First-principles data

hexafluoroacetylacetone (enol) adsorbed on fluorinated monoclinic HfO2(001), with 7.6 bridging F per nm², adsorbed as the whole molecule, 0.95 per square nanometre; ωB97M-V//r²SCAN+rVV10 (remark: not checked against measurements; one of several forms of this termination; the surface is metastable, as it has a lower form; at best metastable, as a reacted form is lower in r2SCAN+rVV10); energy of adsorption, negative when adsorption is favorable: -1.58 eV
COF2 adsorbed on the hydroxylated (0001) surface of α-Al2O3, with 15.3 bridging OH groups per nm², adsorbed as the whole molecule, 0.73 per square nanometre; r²SCAN+rVV10 (remark: not checked against measurements); energy of adsorption, negative when adsorption is favorable: -0.58 eV
octafluorocyclobutane adsorbed on bare Si(100), with buckled dimers (p(2×2)), adsorbed as the whole molecule, 0.85 per square nanometre; ωB97M-V//r²SCAN+rVV10 (remark: the same calculation in r2SCAN+rVV10 missed its lab check; at best metastable, as a reacted form is lower in r2SCAN+rVV10); energy of adsorption, negative when adsorption is favorable: -0.44 eV
ZnEt2 adsorbed on bare Si0.5Ge0.5(100), with buckled dimers (p(2×2)), adsorbed as the whole molecule, 0.82 per square nanometre; r²SCAN+rVV10 (remark: this method missed its lab check; one random arrangement of the alloy; at best metastable, as a reacted form is lower in r2SCAN+rVV10); energy of adsorption, negative when adsorption is favorable: -0.83 eV
Rh(acac)3 adsorbed on Rh(111) precovered with 1.3 acac per nm², 1.57 nm² cell, acac: acetylacetonate; RPBE//rev-vdW-DF2 (remark: the same calculation in rev-vdW-DF2 missed its lab check on clean surfaces); E_ad (negative = bound): 2.71 eV; adsorption energy penalty vs. the clean surface (positive = weaker binding): 1.16 eV
hexafluorobutadiene adsorbed on a free monolayer of WSe2, adsorbed as the whole molecule, 0.66 per square nanometre; rev-vdW-DF2//r²SCAN+rVV10 (remark: not checked against measurements); energy of adsorption, negative when adsorption is favorable: -0.33 eV
SiH4* on NiSi(010) (Ni/Si termination, cell with b < a < c); RPBE//rev-vdW-DF2 (remark: the same calculation in rev-vdW-DF2 missed its lab check; some starts fell apart, so it may be short-lived); E_ad (negative = bound): -0.23 eV
SiH4 adsorbed on β-Si3N4(0001) with 6.0 Cl and 6.0 NH per nm², coverage 0.67 per nm², intact; RPA+rSE@PBEsol//r²SCAN+rVV10 (remark: not checked against measurements); energy of adsorption, negative when adsorption is favorable: -0.14 eV